substitutional N on an O site near the amorphous Al₂O₃/amorphous InGaZnO₄ interface (1.8 Å from interface 2 in a-InGaZnO₄, coordinated by 2 In and 2 Zn) was studied in DFT (r2SCAN) (remark: one site in one model; the glass itself may hold the carrier; includes a wider rearrangement of the stack; not converged with the cell's size; an unsure charge correction; the same calculation in HSE06 missed its lab check), where its E_t − E_v (+5/+4), a-InGaZnO₄ equals 1.10 eV and its E_t − E_v (+4/-1), a-InGaZnO₄ equals 1.19 eV.
Within hybrid DFT (HSE06), C on O's site with added F near the interface of amorphous HfO2 on amorphous InGaZnO4 (3.1 Å into the amorphous InGaZnO4 from interface 1) (remark: one site in one model; one charge is only metastable; includes a wider rearrangement of the stack; an unsure charge correction; this method missed its lab check) is found to have an E_t − E_v (+5/+3), a-InGaZnO₄ of 3.87 eV.
Within hybrid DFT (HSE06), an O vacancy with added NH near the interface of amorphous SiO2 on amorphous InGaZnO4 (1.3 Å into the amorphous InGaZnO4 from interface 1) (remark: one site in one model; the passivant doesn't stay bonded at the defect; the defect moves or rebonds away from this site; an unsure charge correction; this method missed its lab check) is found to have an E_t − E_v (+6/0), a-InGaZnO₄ of 1.42 eV.